Calculated properties

According to r2SCAN, LaScGe$_{3}$ in No. 194 has an average Bader charge of La of 1.57 e, an average Bader charge of Sc of 1.43 e and an average Bader charge of Ge of -1.00 e. According to r2SCAN, Ge$_{14}$Si$_{17}$P in No. 6 has an average Bader charge of Ge of -0.21 e, an average Bader charge of Si of 0.27 e and an average Bader charge of P of -1.61 e. At the r²SCAN+rVV10 level, SrCa5Po6 in C2/m shows an average Bader charge of Sr of 1.44 e, an average Bader charge of Ca of 1.46 e and an average Bader charge of Po of -1.46 e. At the r2SCAN level, La3Ti2O4N3 in I-4m2 shows an average Bader charge of La of 2.04 e, an average Bader charge of Ti of 2.15 e, an average Bader charge of O of -1.38 e and an average Bader charge of N of -1.64 e. At the r2SCAN level, La$_{7}$Zn$_{3}$ in No. 12 shows an average Bader charge of La of 0.66 e and an average Bader charge of Zn of -1.53 e. According to r2SCAN, Ti5Nb in Amm2 has an average Bader charge of Ti of 0.27 e and an average Bader charge of Nb of -1.36 e. At the r2SCAN level, La3NiGe2 in Pnma shows an average Bader charge of La of 1.31 e, an average Bader charge of Ni of -0.79 e and an average Bader charge of Ge of -1.57 e. According to r2SCAN, Er5Ni2Te2 in Cmcm has an average Bader charge of Er of 1.27 e, an average Bader charge of Ni of -1.67 e and an average Bader charge of Te of -1.51 e. At the r2SCAN level, CaRhSi2 in Pnma shows an average Bader charge of Ca of 1.38 e, an average Bader charge of Rh of -1.05 e and an average Bader charge of Si of -0.16 e. At the r2SCAN level, ZrNb$_{2}$Si$_{2}$ in No. 127 shows an average Bader charge of Zr of 1.24 e, an average Bader charge of Nb of 0.64 e and an average Bader charge of Si of -1.26 e. At the r2SCAN level, Ca$_{2}$YAg$_{9}$ in No. 166 shows an average Bader charge of Ca of 1.37 e, an average Bader charge of Y of 1.72 e and an average Bader charge of Ag of -0.49 e. At the r2SCAN level, Ba$_{2}$ScPd$_{3}$As$_{4}$ in No. 115 shows an average Bader charge of Ba of 1.30 e, an average Bader charge of Sc of 1.58 e, an average Bader charge of Pd of -0.43 e and an average Bader charge of As of -0.72 e. At the r²SCAN+U level, RbCoF3 in Pm-3m shows an average Bader charge of Rb of 0.90 e, an average Bader charge of Co of 1.54 e and an average Bader charge of F of -0.82 e. According to r2SCAN, GdInF$_{6}$ in No. 225 has an average Bader charge of Gd of 2.39 e, an average Bader charge of In of 2.25 e and an average Bader charge of F of -0.77 e. According to r²SCAN+rVV10, LaY$_{2}$ScSe$_{6}$ in No. 146 has an average Bader charge of La of 1.88 e, an average Bader charge of Y of 1.98 e, an average Bader charge of Sc of 1.84 e and an average Bader charge of Se of -1.28 e. According to r²SCAN+rVV10, TaTe$_{3}$ in No. 63 has an average Bader charge of Ta of 1.34 e and an average Bader charge of Te of -0.45 e. According to r2SCAN, BaCa2Mg in I4/mmm has an average Bader charge of Ba of 0.76 e, an average Bader charge of Ca of 0.30 e and an average Bader charge of Mg of -1.36 e. At the r2SCAN level, Ba$_{2}$UOsO$_{8}$ in No. 2 shows an average Bader charge of Ba of 1.66 e, an average Bader charge of U of 2.95 e, an average Bader charge of Os of 2.47 e and an average Bader charge of O of -1.09 e. At the r2SCAN level, ZrCuAg$_{2}$ in No. 25 shows an average Bader charge of Zr of 1.24 e, an average Bader charge of Cu of -0.55 e and an average Bader charge of Ag of -0.35 e. According to r2SCAN, NaGdTiO$_{4}$ in No. 129 has an average Bader charge of Na of 0.89 e, an average Bader charge of Gd of 2.15 e, an average Bader charge of Ti of 2.28 e and an average Bader charge of O of -1.33 e. According to r2SCAN, TiV$_{3}$W$_{4}$ in No. 47 has an average Bader charge of Ti of 1.16 e, an average Bader charge of V of 0.72 e and an average Bader charge of W of -0.83 e. According to r2SCAN, Hf$_{2}$TaSi$_{2}$ in No. 127 has an average Bader charge of Hf of 1.38 e, an average Bader charge of Ta of 0.30 e and an average Bader charge of Si of -1.53 e. According to r²SCAN+rVV10, C$_{17}$H$_{20}$N$_{2}$ in No. 4 has an average Bader charge of C of 0.10 e, an average Bader charge of H of 0.04 e and an average Bader charge of N of -1.25 e. According to r2SCAN, Ag3Sc2SnSe6 in C2/m has an average Bader charge of Ag of 0.44 e, an average Bader charge of Sc of 1.80 e, an average Bader charge of Sn of 1.11 e and an average Bader charge of Se of -1.01 e.